According to PBE, the (1 0 0) facet of CrGeTe₂ in Pnnm (13.6 Å thick film) has a magnetization M of 1.0 μB per atom.

According to rev-vdW-DF2, CdCoO₆Sn₂ in R3 has a magnetization M of 0.3 μB per atom.

According to r²SCAN, Fe₃MnNiPt in P4mm has a magnetization M of 2.1 μB per atom.

According to PBE, the (0 0 1) facet of bcc Fe (4.2 Å thick film) has a magnetization M of 2.8 μB per atom.

At the PBEsol level, a (100) film of MnO₂ (with a thickness of about 9 Å) (remark: not the ground state) shows a magnetization M of 1.0 μB per atom.

At the AM05 level, O₄TiV in Pmn2₁ shows a magnetization M of 0.2 μB per atom.

At the LDA level, CrPS₄ in C2/m shows a magnetization M of 0.5 μB per atom.

According to r²SCAN, the (0 1 0) facet of CrN₅Ti₂Zr₂ in Immm (8.7 Å thick film) has a magnetization M of 0.3 μB per atom.

According to PBE, the (110) surface of CoPt2Ni in Pmmm (8.6 Å film) has a magnetization M of 0.8 μB per atom.

At the PBE level, the (1 0 1) facet of fct FePt (17.5 Å thick film) shows a magnetization M of 1.7 μB per atom.

According to LDA, N₅Ti₂VZr₂ in Imm2 has a magnetization M of 0.0 μB per atom.

According to PBEsol, the (1 0 0) facet of CoMn₂NiP₂ in Pmn2₁ (6.8 Å thick film) has a magnetization M of 1.0 μB per atom.

At the PBE level, Ba2TiRuO6 in P4/mmm (remark: doubtful) shows a magnetization M of 0.1 μB per atom.

According to PBEsol, the (11-20) surface of delafossite PdCoO2 in R-3m (7.0 Å film) has a magnetization M of 0.2 μB per atom.

According to PBEsol, the (100) surface of MnP in Pnma (10.3 Å film) has a magnetization M of 0.8 μB per atom.

At the PBE+D3(BJ) level, a sheet of NiClBr in R3m (1 layer) shows a magnetization M of 0.7 μB per atom.